Computed values

- In-site W complexed with added H near the boundary between amorphous Al2O3 and the (001) face of bixbyite In2O3, 0.9 Å past interface 1 into the bixbyite In2O3: HISS (remark: one site in one model; shallow levels aren't counted; the passivant doesn't stay bonded at the defect; its depth differs with its charge) thermodynamically stable charge state q at EF = Ev of bixbyite In2O3 4 e, lowest-energy charge state when the Fermi level lies at the conduction band edge of bixbyite In2O3 3 e